When AcAsS in P4mm, #99 is calculated with r2SCAN+D4, the zero-field NQR frequency ν_NQR of ⁷⁵As is 124.1 MHz.
When RhAsTe in P2_13, #198 is calculated with r2SCAN+D4, the zero-field NQR frequency ν_NQR of ⁷⁵As is 69.5 MHz.